DFT results

Au(111) with 3.4 Cl/nm² on the terrace, etch step *AuCl + *Cl → AuCl2(g) (the Au is an adatom, and takes Cl from the terrace), surface area of 1.16 nm² per cell | transition-state theory on RPBE//r2SCAN+rVV10 (remark: not checked against measurements; the products lie above the transition state; the saddle may be that of another motion) | log10 of the rate constant of the barrier-crossing step at 25 °C, with k in s⁻¹: 11.2 | log10 of the rate constant of the barrier-crossing step at 250 °C, with k in s⁻¹: 11.7 | log10 of the rate constant of the barrier-crossing step at 600 °C, with k in s⁻¹: 12.0
InAs:Cd (F-43m, N_Cd = 6.6×10²⁰ cm⁻³, 3.7% of In sites), ordered doping with neutral centers, lattice parameters constrained to undoped r2SCAN+rVV10 values, excluding spin-orbit coupling | TASK on r2SCAN geometries (remark: not checked against measurements) | valence band maximum relative to the Fermi level: 0.205 eV | conduction band edge energy measured from the Fermi level: 0.846 eV
the aqueous cleavage of the Ge-O bond of Ge(OH)2F-OSiH3 (a cluster model of SiGe's oxide) by HF with H3O⁺, 3 further explicit waters, etchant at 1 mol/L, its parts already together, associative path | ωB97M-V/C-PCM//B3LYP-D4 (remark: this method missed its lab check) | ΔG‡ at 25 °C (maximum rise in G from the reactants or any prior minimum): 45.4 kJ/mol | log10(k_Eyring/s⁻¹) per bond at 25 °C with 1 mol/L pre-associated etchant: 4.8
clean Co(0001) surface, surface Co atom (bonded to H and 9 Co; level with the adsorbate-free surface's top heavy atom; one of 2 alike) beside reacted RuCp2 (split into C10H9Ru (on Co) and H (on Co)), coverage = 1.19/nm2 | RPBE ΔSCF on r2SCAN+rVV10 geometries (remark: its lab check passed, but had no case like this; its calibration, in a metal, may not carry over; other products may be lower; about the mean of a spin-split line) | Co 2p3/2 binding energy (referenced to the Fermi level, calibrated to one measured line): 778.14 eV
bcc Mo(110) / 4 atomic planes of bcc Ta(110) / hcp Ru(0001) junction, lowest layer named first, shared in-plane supercell holding 5:5:6 surface cells, peak strain 2.6%, angle between close-packed rows across the lower interface 0°, across the upper 19° | DFT (r2SCAN) (remark: an idealized interface) | plane-to-plane distance from the lowest tantalum layer to the molybdenum layer directly beneath it: 2.25 Å | smallest nearest-neighbour Mo–Ta separation between the lower molybdenum crystal and the tantalum: 2.77 Å
InGaZnO4 (space group P2/m), Al on Ga's site next to a vacancy of Zn, Ga and Zn ordered in rows, charge -2, atom: O with 1 Al at 1.76 Å, 1 Ga at 1.83 Å and 1 Zn at 2.14 Å, 1.8 Å from the defect | DFT (r2SCAN) | O Bader charge q (ground state): -1.43 e | change in O Bader charge relative to the perfect crystal: -0.13 e
elemental silicon (space group Fd3̄m, #227), ordered substitutional alloy with Ge occupying 1/8 of the Si sites, charge-neutral Si₇Ge cell with P4̄3m symmetry, under [111] uniaxial tensile stress, remaining stresses zero | DFT (PBEsol) | true stress at 15% tensile strain: 18.8 GPa | true stress at 17.5% tensile strain: 19.4 GPa | true stress at 18.7% tensile strain: 19.5 GPa | true stress at 20% tensile strain: 19.4 GPa | true stress at 22.5% tensile strain: 18.9 GPa
β-Si₃N₄(0001) passivated by 6.0 NH₂ and 6.0 NH per nm², etch step (*N)SiF3 + PF5(g) → *N(PF4) + SiF4(g) (PF5 breaking the last Si-N back bond; once the site has reacted with 2 HF; the site also has a dative bond), surface area of 1.50 nm² per cell | r2SCAN+rVV10 (remark: not checked against measurements; other bonds change too; the by-product is still bonded; the reference surface relaxed to a lower form) | ΔE from separated reactants to adsorbed products, prior to desorption: -0.12 eV | E_des(product): 0.02 eV
one gold atom on an unsupported 1T-phase HfS₂ monolayer with one sulfur vacancy on the upper side, in its adsorbed configuration, reached from the upper face | r2SCAN+rVV10 (remark: this method missed its lab check) | height relative to the layer mid-plane (negative below): 1.61 Å
stack of MoSe2, MoSe2 and WSe2 (bottom to top) in AbA BcB CaC stacking, site letters run upward, cations lowercase and anions uppercase, layers constrained to equal in-plane lattice constants | HSE06 on r2SCAN+rVV10 geometries (remark: not checked against measurements) | absolute Γ-point VBM position (referenced to the vacuum above): -5.443 eV | fraction of the VBM state localized on layer 1 from the bottom: 9 % | fraction of the VBM state localized on layer 2 from the bottom: 49 % | fraction of the VBM state localized on layer 3 from the bottom: 42 % | E_CBM at K w.r.t. the vacuum above the top surface: -3.871 eV | wavefunction weight on layer 1 from the bottom at the conduction band edge Ec: 100 %
clean Cu(111) surface, reaction SiMe3(OMe) → C4H11OSi* + H* (by C-H scission; SiMe3(OMe) = methoxytrimethylsilane), A = 0.88 nm² per cell | r2SCAN+rVV10 (remark: not checked against measurements) | energy change of reaction from isolated reactants to adsorbed products: -0.37 eV
SiH3(NiPr2) adsorbed on bare Pt(111), coverage 0.94 per nm², intact | r2SCAN+rVV10 (remark: this method missed its lab check; at best metastable, as a reacted form is lower in r2SCAN+rVV10) | adsorption energy (negative if bound): -1.03 eV